Simulation summary

DFT (PBEsol) gives GaN (at a pressure of 8 GPa) a change in volume of -3.827 %.
DFT (PBEsol) predicts that alpha-B (R-3m) (at 2.5 GPa) has a change in volume of -1.108 %.
DFT (PBEsol) predicts that AlN (at a pressure of 3 GPa) has a change in volume of -1.435 %.
DFT (PBEsol) predicts that LuAuGe (No. 186) (at a pressure of 12 GPa) has a change in volume of -8.754 %.
DFT (PBEsol) predicts that InN (at a pressure of 15 GPa) has a change in volume of -8.584 %.
DFT (PBEsol) gives TaP (I41md) (at 8 GPa) a change in volume of -3.341 %.
DFT (PBEsol) gives 2H-SiC (at a pressure of 4 GPa) a change in volume of -1.720 %.
DFT (PBEsol) predicts that AlB2-type YB2 (P6/mmm) (at 8 GPa) has a change in volume of -4.172 %.
DFT (PBEsol) gives akimotoite (MgSiO3) (No. 148) (at a pressure of 12 GPa) a change in volume of -5.186 %.
r2SCAN meta-GGA gives CaZn2Sb2 (P-3m1) (at 3 GPa) a change in volume of -5.246 %.
DFT (PBEsol) gives LiBC (No. 194) (at a pressure of 3 GPa) a change in volume of -2.252 %.
DFT (PBEsol) predicts that anatase TiO2 (I41/amd) (at 2.5 GPa) has a change in volume of -1.360 %.